crystal & symmetry & system & theory & D(E) averaged from about 0.4 eV below to about 0.4 eV above E_F [states/eV per atom] \\
\hline
W2TiSi2C5 & P3m1 & neutral W vacancy (site 1 of 2), 40-atom cell & r²SCAN & 0.336 \\
ZrTi3N4 & Pmmm & Bi substituting for Ti (site 1 of 2), 1 in 12 & PBEsol & 0.362 \\
Y2PdAg & P4/mmm & neutral Y interstitial, 32-atom cell & HSE06 & 0.554 \\
ordered Ca4Mg2.5Zn0.5 & Cmmm & - & GAM & 0.792 \\